| compound | space group | method | electronic density of states near the Fermi level (within about 0.2 eV) [states/eV per atom] | GH [GPa] | VRH-averaged elastic modulus E [GPa] | elastic constant C11 [GPa] | elastic constant C12 [GPa] | elastic constant C13 [GPa] |
|---|---|---|---|---|---|---|---|---|
| tetragonal Ti3WAl2 | P4/mmm | PBEsol | 0.666 | 65.92 | 170.9 | 204.5 | 127.3 | 103.5 |